Simulation summary

a-SiN:H ([H] = 20 at.%, cell composition Si44N62H26), reaction Si-N + H2 → Si-H + H-N of one molecule with one Si-N bond, at one 1.75 Å bond picked for a low transition state, with the attacked Si bonded to 4 N, and the leaving N to 3 Si at angles of 116° and 133° to the bond, at the transition state by r2SCAN+rVV10 (remark: the glass is a bond-switching model; other bonds change too; the attacked bond doesn't fully break) -> Bader charge of the attacked Si 3.07 e, Bader charge of the leaving N -2.16 e, Bader charge of the molecule's attacking H -0.46 e, Bader charge of the transferred H 0.30 e
amorphous Zn2SiO4, reaction Si-O + H2O → Si-OH + H-O of one molecule with one Si-O bond, at one 1.59 Å bond picked for a low product, with the attacked Si bonded to 4 O, and the leaving O to 1 Si and 1 Zn at an angle of 145° to the bond, before the molecule comes by r2SCAN+rVV10 (remark: a learned potential made the glass) -> Bader charge of the attacked Si 3.22 e, Bader charge of the leaving O -1.51 e
amorphous Si2N2O network, reaction Si-O + NH3 → Si-NH2 + H-O of one molecule with one Si-O bond, at one 1.61 Å bond picked as typical, with the attacked Si bonded to 1 O and 3 N, and the leaving O to 2 Si at an angle of 163° to the bond, in the product by r2SCAN+rVV10 (remark: a learned potential made the glass; other bonds change too) -> Bader charge of the attacked Si 3.06 e, Bader charge of the leaving O -1.44 e, Bader charge of the molecule's N -1.71 e, Bader charge of the transferred H 0.62 e
a-SiCN:H with 39 at.% H (modeled as Si36N22C28H54), reaction Si-H + HF → Si-F + H2 of one molecule with one Si-H bond, at one 1.49 Å bond picked as typical, with the attacked Si bonded to 1 H and 3 C, and the leaving H to 1 Si, before the molecule comes by r2SCAN+rVV10 (remark: the glass is a bond-switching model) -> Bader charge of the attacked Si 2.74 e, Bader charge of the leaving H -0.67 e